First-principles data

1. AgBr₆Cl₂Fe₂ (P1̄): DFT-HSE06 computed monolayer bandgap Eg 1.10 eV
2. C₇H₃CdNO₄ (P2₁/c): DFT-HSE06 computed monolayer bandgap Eg 4.71 eV
3. CrSeBr (Pmmn): DFT-HSE06 computed monolayer bandgap Eg 1.19 eV
4. BrCl₂Ir (C2/m): DFT-HSE06 computed monolayer bandgap Eg 3.33 eV
5. AlSe₃Y (Ama2): DFT-HSE06 computed monolayer bandgap Eg 2.77 eV
6. UP2O6F2 (P-3m1): DFT-HSE06 computed monolayer bandgap Eg 3.37 eV
7. CaRe₃(OH)₃S₄·3H₂O (P3̄): DFT-HSE06 computed monolayer bandgap Eg 3.51 eV
8. Au₂SSe (Cm): r2SCAN+rVV10 computed monolayer bandgap Eg 1.53 eV, computed Eg,dir (monolayer) 1.88 eV, computed monolayer bandgap with SOC 1.29 eV
9. Nb₂PtSe₇ (C2/m): r2SCAN+rVV10 computed monolayer bandgap Eg 0.00 eV
10. Bi3O2Se3 (I4/mmm): DFT-HSE06 computed monolayer bandgap Eg 1.18 eV
11. Br₃I₄TeV₃ (P1): DFT-HSE06 computed monolayer bandgap Eg 1.50 eV
12. BrCaI₂In (P2₁/m): DFT-HSE06 computed monolayer bandgap Eg 3.96 eV